AlF2* on Al/Rh-terminated RhAl(110) by rev-vdW-DF2 -> shortest Al–Rh bond length between adsorbate and surface 2.52 Å, shortest Al-Al bond length at the adsorbate/surface interface 2.72 Å, shortest F–Al bond length between adsorbate and surface 1.94 Å, maximum Al-F bond length within the adsorbate 1.81 Å
AlH(acac)/Rh(111) adsorption system, acac: acetylacetonate by rev-vdW-DF2 -> shortest Al–Rh bond length between adsorbate and surface 2.41 Å, shortest H–Rh bond length between adsorbate and surface 1.64 Å, length of the longest C-C bond within the adsorbed species 1.49 Å, maximum Al-O bond length within the adsorbate 1.83 Å, intra-adsorbate C–O bond length 1.30 Å, intra-adsorbate Al–H bond length 1.93 Å